Calculated properties

a superlattice built from repeated rutile TiO₂/GeO₂ (001) bilayers (repeating sequence of 3 then 3 cation planes, unstressed cell) was studied in r²SCAN+rVV10 (remark: not checked against measurements), where its energy with respect to 0.5 rutile TiO₂ + 0.5 rutile GeO₂ equals 96.8 meV per formula unit.